Simulation summary

DD-r²SCAN predicts that carbon at the oxygen position paired with a lithium interstitial defect ($\mathrm{C_{O}}$–$\mathrm{Li_{i}}$) in monoclinic HfO$_{2}$ in P2$_{1}$/c (in its lowest form at each charge) (remark: the supercell may bias an open shell's anisotropy; not checked against measurements) has a P$_{min}$ (q = 0), lowest principal value of the elastic dipole tensor P$_{ij}$ (P > 0 for expansion) of 4.2 eV, a middle principal value of the elastic dipole tensor P$_{ij}$ at q = 0 (positive = expands the crystal) of 6.6 eV and a largest principal value of the elastic dipole tensor in charge state 0 (positive for lattice expansion) of 16.8 eV.
r2SCAN gives a carbon interstitial defect ($\mathrm{C_{i}}$) in zinc-blende SiGe (an ordered alloy, in the lowest form on its migration path) (remark: not checked against measurements) a P$_{min}$ (q = 0), lowest principal value of the elastic dipole tensor P$_{ij}$ (P > 0 for expansion) of -5.0 eV, a middle principal value of the elastic dipole tensor P$_{ij}$ at q = 0 (positive = expands the crystal) of 5.0 eV and a largest principal value of the elastic dipole tensor in charge state 0 (positive for lattice expansion) of 15.2 eV.